When a (101)-oriented film of WGe2 (tungsten digermanide) (t ≈ 12 Å, outermost Ge atoms replaced with Al) is calculated with r2SCAN, the work function is 4.48 eV. When the (001) surface of Rh2ZnIn5 (P42/m) (3.6 Å film) is calculated with r²SCAN+rVV10, the work function is 4.09 eV.